Calculations on a free-standing HfO2 slab (parent phase: tetragonal P42/nmc, orientation: (101), cation layers: 6) (Miller indices referred to the 3.6 × 3.6 × 5.2 Å cell, 2 H2O per face, 2 Al_Hf + 1 V_O per 45 Å² surface cell, dopants in the middle layers) with LDA on r2SCAN+rVV10 geometries (remark: not checked against measurements) yield a solution energy E_sol with respect to α-alumina and monoclinic HfO2 of 0.607 eV per Al.
With r2SCAN+rVV10, we obtain for W(110) + 14.2 N/nm² (adsorbed on the bare surface) (0.85 nm² supercell) (remark: a rebuilt layer, which a real surface needn't reach; from a provisional projection) a mean ICOHP of the intact W–W back bonds before modification, for surface W bonded to 3 N of the added atoms of -2.60 eV and a mean ICOHP per intact W–W back bond in the modified surface, surface W carrying 3 added N of -1.55 eV.
Calculations on Al on Sc's site next to F on O's site in cubic Sc2O3 (space group Ia-3) (charge -1, on the Sc site with 6 O at 2.12 Å) with r2SCAN meta-GGA (remark: such values missed their lab check, which had only other elements) yield a Sc 2p binding energy shift relative to defect-free bulk in the initial-state approximation (single atom 5.2 Å from the defect centre) of -0.80 eV and a Sc 2p binding energy shift relative to defect-free bulk in the initial-state approximation (single atom 6.2 Å from the defect centre) of -0.39 eV.
With RPBE on r2SCAN geometries, we obtain for Ir migration by the interstitial mechanism in ZrSi2 (space group Cmcm) (axes c < a < b) (remark: not checked against measurements) an energy barrier for migration parallel to [100] of 3.10 eV, an in-plane (010) migration barrier, upper bound of 3.14 eV, an E_m (3D), upper bound of 5.63 eV and a formation energy of the highest transition state for Ir migration, referenced to bulk Ir of 2.12 eV.
Calculations on an O atom (neighbours In at 2.08 Å (which has 5 O), Zn at 2.11 Å (4 O), In at 2.20 Å (5 O), In at 2.36 Å (6 O); 2.85 Å from the defect) at an O vacancy (charge 0; the missing O was bonded to 2 In and 1 Zn; nearest metals Zn at 1.7 Å, In at 2.1 Å, In at 2.5 Å, Zn at 2.7 Å and In at 3.0 Å) in non-crystalline In-Zn oxide of metal composition In:Zn = 5:1 (convolved with a 1 eV broadening function, energies calibrated on the observed peak of ZnO) with r2SCAN with a full core hole (remark: such values missed their lab check; a learned potential made the glass; it may ionize in a larger cell) yield an E_onset (O K-edge, σ = 0.25 Mb) of 531.49 eV, an O K-edge absorption centroid position in the 528–548 eV window of 538.12 eV, a position of the 1st of 3 absorption peaks at the O K edge of 533.5 eV, an O K-edge XAS peak position (peak 2 of 3) of 538.4 eV and an E_peak (O K-edge absorption, peak 3 of 3) of 544.7 eV.
With RPBE ΔSCF on r2SCAN+rVV10 geometries, we obtain for a C atom (in C10H10La; bonded to H, 2 C and La; one of 10 alike) of reacted LaCp3 (split into C10H10La (on Cu) and C5H5 (on Cu)) on Cu(111) (clean surface) (surface concentration Γ = 1.14 nm⁻²) (remark: its lab check passed, but had no case like this; other products may be lower; a charge-transfer final state, so the main line may lie higher) a C 1s binding energy (referenced to the Fermi level, calibrated to one measured line) of 284.60 eV.
Calculations on N-covered InP(110) at a coverage of 1.4 N atoms/nm², starting from the clean surface (1.47 nm² supercell) with HSE06//r2SCAN+rVV10 (remark: a rebuilt layer, which a real surface needn't reach; r2SCAN+rVV10 missed its lab check on level shifts; this coverage is unstable against its neighbours, or a lower structure was missed) yield a valence band edge of the top half of the slab, referenced to the vacuum level of -5.94 eV and a conduction band edge of the slab's upper half on the absolute (vacuum) scale of -4.07 eV.
Calculations on a surface O atom (bonded to H and Pt; 0.9 Å above the adsorbate-free surface's top heavy atom) beside the adsorbed product of the step Ru(dmbd)(CO)3 → C9H9O3Ru* + H* (Ru(dmbd)(CO)3 dissociates at a C-H bond of one of the diene's methyls; dmbd = 2,3-dimethylbutadiene) on Pt(111), with a quarter layer of O in fcc hollows (2×2) (coverage 0.94 per nm²) with RPBE ΔSCF on r2SCAN+rVV10 geometries (remark: its lab check passed, but had no case like this; the program warned about the relaxation's electronic state; the product may have lower forms) yield an O 1s binding energy (referenced to the Fermi level, calibrated to one measured line) of 529.54 eV.
Calculations on a C substitutional on O in hexagonal lanthanum sesquioxide (space group P-3m1, No. 164) (total spin moment of 0 μB in the +4 charge state and 1 μB in the +3 charge state, with a metastable structure in the +3 charge state) with r2SCAN meta-GGA (remark: it has rearranged away from the named sites; one charge is never the lowest (negative U); from an extrapolated curve; such barriers missed their lab check, and real ones can be far lower) yield a classical electron-capture energy barrier from the crossing of the configuration-coordinate curves, initial charge +4 of 0.06 eV.
With rev-vdW-DF2//r2SCAN+rVV10, we obtain for the reaction O-H* + O-In(OH)2* → (O)2In(OH)* + H2O (condensation; following O-H* + InMe3 → O-InMe2* + CH4 and then O-InMe2* + H2O → O-InMe(OH)* + CH4 and then O-InMe(OH)* + H2O → O-In(OH)2* + CH4; the grafted In is bonded to one O and one OH of the surface) on a-SiO2 surface with an areal OH density of 4.1 × 10¹⁴ cm⁻² (cell area 1.45 nm²) (remark: not checked against measurements; one patch of a glass that a learned potential made) a reaction energy to the separated products of 0.94 eV, a reaction energy to the infinitely separated products, at the most favorable site found of 0.86 eV, a reaction energy excluding product desorption of 0.06 eV and a gaseous product desorption energy of 0.88 eV.
With r2SCAN+rVV10, we obtain for the band of the rock of CH2 bonded to C and Rh (one mode per cell) at the reacting site after the step ZnEt2 → ZnEt* + Et* on Rh(111) (clean) (1.0 nm² surface cell) (remark: the product may have lower forms) a relative weight of the specified vibration in the band of 62 %.
Calculations on Ruddlesden-Popper Sr4Ti3O10 with 2 K for Sr and 2 Ta for Ti in 2 formula units (lowest arrangement found, stress-free, space group C2) with DD-PBE0 on r2SCAN+rVV10 geometries (remark: not checked against measurements; the Ruddlesden-Popper cell can't hold tilts that may lower it) yield a calculated energy band gap of 3.87 eV.